Simulation summary

| formula | space group | theory | result | measured |
|---|---|---|---|---|
| Sc$_3$Se$_4$ (scandium selenide) | Cmmm | r²SCAN | volumetric mass density 4.70 g cm⁻³; formation energy ΔE$_{cp}$ relative to the most competing phases -9 meV atom⁻¹; energy of cohesion 5.13 eV/atom; total DOS at the Fermi energy 0.29 per eV per atom | - |
| V$_7$(PO$_4$)$_6$ | P$\bar{1}$ | r²SCAN | volumetric mass density 3.74 g cm⁻³; formation energy ΔE$_{cp}$ relative to the most competing phases 23 meV atom⁻¹; energy of cohesion 5.78 eV/atom | - |
| NiPt$_3$O$_6$ (nickel platinum oxide) | Pbam | r²SCAN+U | volumetric mass density 11.03 g cm⁻³; formation energy ΔE$_{cp}$ relative to the most competing phases -24 meV atom⁻¹ | - |
| Ni$_6$AlSi (nickel aluminum silicide) | P4/mmm | r²SCAN | volumetric mass density 7.93 g cm⁻³; formation energy ΔE$_{cp}$ relative to the most competing phases -1 meV atom⁻¹; energy of cohesion 4.94 eV/atom; total DOS at the Fermi energy 0.65 per eV per atom | - |
| K2SeO4 | P21/c | r²SCAN+rVV10 | volumetric mass density 3.53 g cm⁻³; formation energy ΔE$_{cp}$ relative to the most competing phases 303 meV atom⁻¹; energy of cohesion 3.57 eV/atom | K2SeO4 (Pnma): density = 3.07 g/cm³ (298 K) |
| apatite calcium fluoride phosphate | - | r²SCAN | volumetric mass density 3.21 g cm⁻³; formation energy ΔE$_{cp}$ relative to the most competing phases -40 meV atom⁻¹; energy of cohesion 5.90 eV/atom | density = 3.2007 g/cm³ (fluorapatite, 298 K, X-ray density, X-ray diffraction) |
| Li6Ir2Zn | R-3m | r²SCAN | volumetric mass density 6.80 g cm⁻³; formation energy ΔE$_{cp}$ relative to the most competing phases 52 meV atom⁻¹; energy of cohesion 2.97 eV/atom; total DOS at the Fermi energy 0.29 per eV per atom | - |
| SrSb$_3$ (strontium antimonide) | C2/m | r²SCAN | volumetric mass density 5.70 g cm⁻³; formation energy ΔE$_{cp}$ relative to the most competing phases 0 meV atom⁻¹; total DOS at the Fermi energy 0.14 per eV per atom | - |
| Li$_4$ThGe$_2$ (lithium thorium germanide) | P4$_2$/mnm | r²SCAN | volumetric mass density 5.18 g cm⁻³; formation energy ΔE$_{cp}$ relative to the most competing phases 14 meV atom⁻¹; energy of cohesion 3.39 eV/atom; total DOS at the Fermi energy 0.04 per eV per atom | - |
| Y(OH)S | P21/m | r²SCAN | volumetric mass density 3.69 g cm⁻³; formation energy ΔE$_{cp}$ relative to the most competing phases -15 meV atom⁻¹; energy of cohesion 5.34 eV/atom | - |
| Cu2MgGeSe4 | Pmn21 | r²SCAN | volumetric mass density 4.95 g cm⁻³; formation energy ΔE$_{cp}$ relative to the most competing phases 20 meV atom⁻¹; energy of cohesion 3.51 eV/atom | - |
| tetragonal DyNi4P2 | P42/mnm | r²SCAN | volumetric mass density 8.59 g cm⁻³; formation energy ΔE$_{cp}$ relative to the most competing phases 7 meV atom⁻¹; total DOS at the Fermi energy 0.71 per eV per atom | - |
| ordered ZnTe$_{0.25}$Se$_{0.75}$ | P$\bar{4}$3m | r²SCAN+rVV10 | volumetric mass density 5.46 g cm⁻³; formation energy ΔE$_{cp}$ relative to the most competing phases 20 meV atom⁻¹; energy of cohesion 2.90 eV/atom | - |
| Ca$_2$MnN$_3$ (calcium manganese nitride) | Cmce | r²SCAN | volumetric mass density 3.63 g cm⁻³; formation energy ΔE$_{cp}$ relative to the most competing phases -75 meV atom⁻¹; energy of cohesion 4.61 eV/atom | - |
| In$_3$SbS$_6$ | P2$_1$/m | r²SCAN+rVV10 | volumetric mass density 4.53 g cm⁻³; formation energy ΔE$_{cp}$ relative to the most competing phases 32 meV atom⁻¹; energy of cohesion 3.55 eV/atom | - |
| SrCoRuO$_5$ (strontium cobalt ruthenium oxide) | C2/c | r²SCAN | volumetric mass density 5.30 g cm⁻³; formation energy ΔE$_{cp}$ relative to the most competing phases 41 meV atom⁻¹; energy of cohesion 5.12 eV/atom | - |
| V$_4$Pd$_5$ intermetallic | I4/mmm | r²SCAN | volumetric mass density 9.40 g cm⁻³; formation energy ΔE$_{cp}$ relative to the most competing phases 42 meV atom⁻¹; energy of cohesion 4.59 eV/atom; total DOS at the Fermi energy 0.64 per eV per atom | - |
| Dy$_3$SnSe$_2$ (dysprosium tin selenide) | Immm | r²SCAN+rVV10 | volumetric mass density 8.30 g cm⁻³; formation energy ΔE$_{cp}$ relative to the most competing phases 0 meV atom⁻¹; total DOS at the Fermi energy 0.29 per eV per atom | - |
| ordered Ba$_{0.5}$Sr$_{0.5}$MoO$_3$ | Fm$\bar{3}$m | r²SCAN | volumetric mass density 6.54 g cm⁻³; formation energy ΔE$_{cp}$ relative to the most competing phases 5 meV atom⁻¹; energy of cohesion 5.85 eV/atom; total DOS at the Fermi energy 0.29 per eV per atom | - |
| TlTeI$_3$ | P2$_1$/c | r²SCAN+rVV10 | volumetric mass density 5.87 g cm⁻³; formation energy ΔE$_{cp}$ relative to the most competing phases 68 meV atom⁻¹; energy of cohesion 2.16 eV/atom | - |
| Y2SiI2 | R-3m | r²SCAN+D4 | volumetric mass density 4.66 g cm⁻³; formation energy ΔE$_{cp}$ relative to the most competing phases -32 meV atom⁻¹ | - |
| thorium titanate | C2/c | r²SCAN | volumetric mass density 6.43 g cm⁻³; formation energy ΔE$_{cp}$ relative to the most competing phases 2 meV atom⁻¹; energy of cohesion 7.19 eV/atom | density = 6.462 g/cm³ (α, synthetic, flux method, X-ray diffraction) |
| Rb$_2$TiV$_2$O$_8$ (rubidium titanium vanadium oxide) | P4bm | r²SCAN | volumetric mass density 3.32 g cm⁻³; formation energy ΔE$_{cp}$ relative to the most competing phases 9 meV atom⁻¹; energy of cohesion 5.66 eV/atom | - |
| HgSiN2 | Pna21 | r²SCAN | volumetric mass density 8.71 g cm⁻³; formation energy ΔE$_{cp}$ relative to the most competing phases 414 meV atom⁻¹; energy of cohesion 4.01 eV/atom | - |
| TlV$_4$O$_8$ (thallium vanadium oxide) | Cm | r²SCAN+U | volumetric mass density 6.01 g cm⁻³; formation energy ΔE$_{cp}$ relative to the most competing phases 2 meV atom⁻¹ | - |
| Pt5Ag | P-3m1 | r²SCAN | volumetric mass density 19.29 g cm⁻³; formation energy ΔE$_{cp}$ relative to the most competing phases 20 meV atom⁻¹; energy of cohesion 5.22 eV/atom; total DOS at the Fermi energy 1.31 per eV per atom | - |
| Pr$_2$Tb$_3$Ga$_4$ intermetallic | P2$_1$/c | r²SCAN+rVV10 | volumetric mass density 7.40 g cm⁻³; formation energy ΔE$_{cp}$ relative to the most competing phases -12 meV atom⁻¹; total DOS at the Fermi energy 0.68 per eV per atom | - |
| Pt6B | C2/c | r²SCAN | volumetric mass density 19.50 g cm⁻³; formation energy ΔE$_{cp}$ relative to the most competing phases 40 meV atom⁻¹; energy of cohesion 5.85 eV/atom; total DOS at the Fermi energy 0.96 per eV per atom | - |
| Cu$_2$MgSnTe$_4$ (copper magnesium tin telluride) | I$\bar{4}$2m | r²SCAN | volumetric mass density 5.40 g cm⁻³; formation energy ΔE$_{cp}$ relative to the most competing phases 23 meV atom⁻¹; energy of cohesion 3.11 eV/atom | - |
| Cu3Au-type Zr$_3$In | - | r²SCAN+rVV10 | volumetric mass density 7.33 g cm⁻³; formation energy ΔE$_{cp}$ relative to the most competing phases -45 meV atom⁻¹; energy of cohesion 5.46 eV/atom; total DOS at the Fermi energy 0.69 per eV per atom | - |
| Ti$_8$C$_2$N$_3$ | C2/m | r²SCAN | volumetric mass density 4.84 g cm⁻³; formation energy ΔE$_{cp}$ relative to the most competing phases 30 meV atom⁻¹; energy of cohesion 6.48 eV/atom; total DOS at the Fermi energy 0.51 per eV per atom | - |
| YTa2N4 | Cmcm | r²SCAN | volumetric mass density 10.30 g cm⁻³; formation energy ΔE$_{cp}$ relative to the most competing phases -85 meV atom⁻¹; energy of cohesion 7.14 eV/atom; total DOS at the Fermi energy 0.16 per eV per atom | - |